Computed values

Crystal; Space group; System; Functional; Remark; Result; experiment
WMoS₂Se₂; No. 187; -0.5% uniaxial strain parallel to [11̄00]; r²SCAN+D3(BJ); -; "lattice constant a 3.223 Å; lattice constant c 12.70 Å; density 7.276 g/cm³; mean distance to the nearest neighbour 2.463 Å; shortest distance from Mo to its first shell of neighbours 2.412 Å; longest distance from Mo to its first shell of neighbours 2.416 Å"; -
In₂HfZrSi₂; No. 164; -; PW91; -; density of states within about 0.2 eV of the Fermi level 0.736 states/eV per atom; -
zinc chloride; -; sheet, biaxially strained in plane by +2%; r²SCAN+D3(BJ); -; ionization potential 8.28 eV; -
germanium carbide; No. 156; -3% (0001) biaxial strain; DFT (PBEsol); -; "energy relative to the unstrained cell 35.14 meV/atom; mean in-plane stress, positive in tension -16.72 GPa"; -
beta-tin nitride; -; -; DFT (PBE); -; volume 17.2 Å³/atom; -
Sr₄BiSb; No. 65; -; r²SCAN0; doubtful: it includes the strain energy of another functional's geometry; energy relative to the I4mm order 0.248 meV/atom; -
V₂TaMoS₈; No. 187; (0001)-plane biaxial strain: +2.25%, cell clamped out of plane; PBE+D3(BJ); -; "mean distance to the nearest neighbour 2.413 Å; shortest distance from S to its first shell of neighbours 2.382 Å; longest distance from S to its first shell of neighbours 2.461 Å"; -
WSSe; -; sheet; DFT-LDA; without LO-TO splitting; highest zone-center phonon 423 cm-1; -
Co6HfZr2Si6; C2/m; -1.6% biaxial strain in the (001) plane; DFT (PBEsol); -; "density of states within about 0.4 eV of the Fermi level 0.534 states/eV per atom; energy relative to the unstrained cell 8.861 meV/atom; mean in-plane stress, positive in tension -6.989 GPa"; -
cubic LaAlO3; Pm-3m; +0.75% biaxial strain in the (001) plane; DFT-LDA; without LO-TO splitting; highest zone-center phonon 719 cm-1; -
bismuth antimonide; No. 11; -2% uniaxial strain parallel to [001]; DFT (PBE); -; "lattice constant a 4.786 Å; lattice constant b 4.463 Å; lattice constant c 6.394 Å; density 8.059 g/cm³; mean distance to the nearest neighbour 2.991 Å; shortest distance from Bi to its first shell of neighbours 3.042 Å"; unstrained BiSb (R-3m): density = 8.392 g/cm³ (284.15 K, specific gravity of Bi-Sb alloy)
rutile titanium dioxide; No. 136; -; r²SCANh; -; theoretical smallest direct gap 3.020 eV; smallest direct gap = 3.2 eV (rutile)